1. diffusion of the pair of substitutional Sb and a vacancy on Si sites along the coincidence interface of tetragonal WSi2(110) with Ti-terminated TiN(111), matched at 4:9 surface cells, rotated by 0.2°, TiN strained by 1.2% and 0.4%: RPBE (remark: the same calculation in r2SCAN missed its lab check; an idealized interface) defect segregation energy with respect to bulk WSi2 (negative = bound) -1.00 eV